{"compound": "hexagonal lanthanum fluorosulfide", "space_group": "P6_3/mmc, hexagonal", "method": "r²SCAN", "unit-cell parameter a [Å]": 4.175, "unit-cell parameter c [Å]": 7.805, "theoretical density [g/cm³]": 5.355, "average nearest-neighbour interatomic distance [Å]": 2.641, "average bond length from La to its 3 closest atoms [Å]": 2.410, "experimental value": "LaSF (tetragonal PbFCl type, P4/nmm): density = 5.54 g/cm³ (298 K, directly measured, not X-ray)"}
{"compound": "triclinic RbAsCl3F", "space_group": "P1, triclinic", "system": "under biaxial strain of -1.5% in the (001) plane", "method": "PBEsol", "remark": "doubtful", "unit-cell parameter a [Å]": 5.034, "b-axis lattice constant [Å]": 5.166, "unit-cell parameter c [Å]": 7.989, "shortest F nearest-neighbour distance [Å]": 1.763, "longest F–neighbour distance in the first coordination sphere [Å]": 1.763, "out-of-plane strain normal to (001) [%]": 1.578}
{"compound": "tetragonal Rb2CdF2Cl2", "space_group": "I4/mmm, tetragonal", "system": "at 1.5 GPa", "method": "r²SCAN", "unit-cell parameter a [Å]": 4.531, "unit-cell parameter c [Å]": 15.48, "theoretical density [g/cm³]": 4.099, "average nearest-neighbour interatomic distance [Å]": 2.554, "shortest Cd nearest-neighbour distance [Å]": 2.265, "longest Cd–neighbour distance in the first coordination sphere [Å]": 2.550}
{"compound": "tetragonal BaAg3Ga", "space_group": "I4mm, tetragonal", "method": "PBEsol", "unit-cell parameter a [Å]": 4.791, "unit-cell parameter c [Å]": 10.09, "theoretical density [g/cm³]": 7.613, "average nearest-neighbour interatomic distance [Å]": 2.764}